Calculations on an O vacancy with added 2 H near the interface of HfO2 on GaN(0001) (0.8 Å into the amorphous HfO2 from interface 1, the Ga face, (0001), of GaN against HfO2) with HSE06 (remark: one site in one model; includes a wider rearrangement of the stack; a lower structure may be missing; the passivant doesn't stay bonded at the defect; not checked against measurements) yield a binding energy (positive if bound) relative to 2 separate atoms of interstitial H 4.6 Å into the amorphous HfO2 (Fermi level at the VBM of GaN) of -1.66 eV.